Calculated properties

We ran vdW-DF3-opt1 on CaBiO2Cl(010) surface [P21/m] (t_film = 6.1 Å) (remark: doubtful: it includes the strain energy of another functional's geometry) and found that its surface energy is 0.7 J/m2.